* Tl2CaO2 (R-3m): r2SCAN atomic volume 19.6 Å3/atom
* rhombohedral NbTeI (R3m, rhombohedral): r²SCAN+rVV10 calculated band-gap energy 0.77 eV
* tetragonal CeNCl (P4/nmm, tetragonal): r2SCAN atomic volume 18.2 Å3/atom
* tetragonal GeS2 (I-42d, tetragonal): r2SCAN total magnetic moment per atom 0.00 μB/atom